baddeleyite-type HfO<sub>2</sub>, Nb<sub>Hf</sub>-F<sub>i</sub> pair, charge -2, spin 1, about C1 symmetry, nucleus: Nb with 7 O at 2.07 to 2.33 Å, part of the defect and with the most spin | r²SCAN on HSE06 geometries | net spin within the atom's Voronoi cell: 1.425 electrons
alpha-quartz SiO<sub>2</sub> (P3<sub>2</sub>21, #154), C<sub>O</sub>-K<sub>i</sub> pair, total spin moment of 1 μB in the 0 charge state and 0 μB in the -1 charge state | HISS (remark: such values missed their lab check) | vertical emission energy for radiative electron capture at charge state 0: 2.73 eV | vertical optical transition energy for electron ionization at q = -1: 5.21 eV | vertical transition energy for radiative hole capture, initial charge state -1: 3.77 eV | E<sub>opt</sub> (vertical), hole photoionization to the valence band from charge 0: 6.24 eV